Computed values

- vacancy on the Ga site near the interface of SiO2 and GaN (1-100), 6.3 Å into the GaN from interface 1, at a site bonded to 4 N: HISS (remark: one site in one model; the same calculation in HSE06 missed its lab check) 0/-1 trap level above the GaN valence band edge 1.72 eV, -1/-2 trap level above the GaN valence band edge 2.31 eV, -2/-3 trap level above the GaN valence band edge 2.84 eV
- a Ga vacancy near the interface of Al2O3 on GaN(0001), 3.4 Å into the GaN from interface 1, the Ga face, (0001), of GaN against Al2O3: DFT-HSE06 (remark: one site in one model; a metastable level; this method missed its lab check) 0/-1 trap level above the GaN valence band edge 1.56 eV, -1/-2 trap level above the GaN valence band edge 1.82 eV, -2/-3 trap level above the GaN valence band edge 1.60 eV
- interfacial N dangling bond backed by three Ga, with F added, in Si3N4 on the polar faces of GaN, 1.0 Å into the GaN from interface 2, the N face, (000-1), of GaN against Si3N4: DFT-HSE06 (remark: one site in one model; a lower structure may be missing; the passivant doesn't stay bonded at the defect; the defect moves or rebonds away from this site; a nearby site is lower; a lower state of another sort isn't counted; its depth differs with its charge; this method missed its lab check) 0/-1 trap level above the GaN valence band edge 1.01 eV
- near-interface H_i at the GaN(0001)/Al2SiO5 interface, 3.3 Å into the amorphous Al2SiO5 from interface 2, the N face, (000-1), of GaN against Al2SiO5, bonded to 1 O at charge +1, bonded to 2 Al at charge -1: TASK (remark: one site in one model; includes a wider rearrangement of the stack; not converged with the cell's size; the same calculation in HSE06 missed its lab check) +1/-1 trap level above the GaN valence band edge 2.34 eV
- a Ga vacancy near the interface of pseudomorphic Al0.25Ga0.75N on GaN(0001), 3.5 Å into the Al0.25Ga0.75N from interface 2, the N face, (000-1), of GaN against Al0.25Ga0.75N, at a site bonded to 4 N: TASK (remark: one site in one model; a metastable level in HSE06; the defect moves or rebonds away from this site; includes a wider rearrangement of the stack; the same calculation in HSE06 missed its lab check) +3/+2 trap level above the GaN valence band edge 0.43 eV
- a Ga dangling bond (backed by three N) with added SH near the interface of HfO2 on GaN(0001), 0.7 Å into the GaN from interface 1, the Ga face, (0001), of GaN against HfO2: TASK (remark: one site in one model; one charge is only metastable; a lower structure may be missing; the passivant also bonds to other atoms; its depth differs with its charge; the same calculation in HSE06 missed its lab check) +1/0 trap level above the GaN valence band edge -0.27 eV
- V_Ga near the interface of pseudomorphic Al0.5Ga0.5N on GaN(0001), 1.0 Å into the Al0.5Ga0.5N from interface 2, the N face, (000-1), of GaN against Al0.5Ga0.5N, at a site bonded to 4 N: DFT-HSE06 (remark: one site in one model; one charge is only metastable; the defect moves or rebonds away from this site; this method missed its lab check) +4/+3 trap level above the GaN valence band edge -0.04 eV, E_CBM(GaN) − ε(+4/+3) 3.25 eV, +4/+3 trap level above the Al0.5Ga0.5N valence band edge 0.32 eV, E_CBM(Al0.5Ga0.5N) − ε(+4/+3) 3.82 eV